Computed values

Q: What does r²SCAN+rVV10 give for one F atom on suspended monolayer hexagonal BN with a 21.8° tilt boundary composed of pentagon and heptagon rings that has N–N bonds (the relaxed defect's two sides differ, and one is called the upper, at the transition state for passing through) (remark: bonds of the sheet break open)?
A: The z − z$_{mid}$ (height above the sheet's mid-plane) is -0.16 Å, the QTAIM charge of F is -0.84 e, the μ_F (PAW sphere) is 0.06 Bohr magnetons, the closest F···B contact distance between guest and sheet is 1.30 Å, the maximum atomic displacement in the sheet is 1.76 Å and the distortion energy of the sheet is 6.61 eV.